Q: What does ωB97X-D3(BJ) give for gaseous PCl2(OSiMe3)⁺ (doublet, cation of: dichloro(trimethylsiloxy)phosphine)?
A: The energy of zero-point vibrations is 3.290 eV.

Task: estimate the r2SCAN-D4//ωB97X-D3(BJ) result for the gas-phase dissociative electron attachment e⁻ + InCl2(NSi2H6) → InCl(NSi2H6)⁻ + Cl (remark: not checked against measurements).
Answer: thermodynamic energy threshold E_thr at 0 K 0.53 eV

Q: What does r2SCAN on r2SCAN+rVV10 geometries give for a surface O atom (bonded to H, and to C of the adsorbate; 1.6 Å above the adsorbate-free surface's top heavy atom) beside reacted CO2 (turned into CHO3 (with OH from the slab, on Al)) on am-Al2O3 with a surface OH concentration of 7.2 per nm² (coverage 0.90 per nm²) (remark: one small patch, and a learned potential made the glass; the surface is metastable, as it has a lower form; other products may be lower)?
A: The ground-state Bader charge of O is -1.16 e and the atoms-in-molecules (AIM) charge on O with the core vacancy present and its charge counted is -0.72 e.

Q: What does scalar-relativistic ωB97M-V give for a pair of neutral V and Cr atoms in vacuum (lowest electronic state found, relative to the separate atoms) (remark: not checked against measurements)?
A: The pair interaction energy at an interatomic distance of 1.8 Å is -0.241 eV.